Simulation summary

1. MoS2Se2Sn (space group P-6m2): r²SCAN+D3(BJ) (remark: without LO-TO splitting) top optical phonon 415 cm⁻¹